Simulation summary

| compound | space group | system | theory | remark | energy of substitution [eV] |
|---|---|---|---|---|---|
| CV2 | P-3m1 | fluorine substitutional on carbon (F_{C}), 1 in 9 | r2SCAN | - | -0.20 |
| AgAlSnSe4 | Imma | mercury substitutional on aluminum (Hg_{Al}), 1 in 4 | LDA | doubtful: it includes the strain energy of another functional's geometry | 2.34 |
| MgWPt2 | P4/mmm | cadmium substitutional on magnesium (Cd_{Mg}), 1 in 8 | r²SCAN-L | doubtful: it includes the strain energy of another functional's geometry | 0.79 |
| ordered Rb1.5K0.5ZnSn | Pm | strontium substitutional on rubidium (Sr_{Rb}) (site 3 of 3), 1 in 12 | HSE06 | doubtful: it includes the strain energy of another functional's geometry | 0.09 |
| L10 AuCu | - | tin substitutional on gold (Sn_{Au}), 1 in 16 | PBEsol | doubtful: two programs disagree under PBEsol | 0.18 |
| Ir5Sn7 | I4mm | In substituting for Sn (site 1 of 3), 1 in 21 | PBEsol | - | 0.43 |
| rhombohedral Bi2Se3 | R-3m | Ir substituting for Bi, 1 in 14 | mBEEF | doubtful: it includes the strain energy of another functional's geometry | 1.20 |
| Ti3Pt | Pm-3n | Re substituting for Ti, 1 in 24 | mBEEF | doubtful: it includes the strain energy of another functional's geometry | -0.16 |
| WPd3Cu2 | P4/mmm | silver substitutional on copper (Ag_{Cu}), 1 in 8 | SevenNet-l3i5 (machine-learned potential) | - | 0.33 |
| zinc molybdate | P2_1/c | niobium substitutional on molybdenum (Nb_{Mo}), 1 in 4 | PBEsol | - | 0.75 |
| YScN2 | P-3m1 | phosphorus substitutional on nitrogen (P_{N}) (next to 6 Y), 1 in 24 | r2SCAN | - | 3.30 |
| Cd2Hg2Se3Te | P3m1 | As substituting for Se (next to 1 Cd and 3 Hg), 1 in 12 | r²SCAN+SOC | doubtful: it includes the strain energy of another functional's geometry | 1.32 |